compound; theory; remark; Al Hirshfeld charge (product) [e]; Ge Hirshfeld charge (product) [e]
bimolecular gas-phase insertion step GeH2 + AlF3 → Al(GeH2F)F2; ωB97X-D3(BJ); a species has a lower isomer; 0.65; 0.29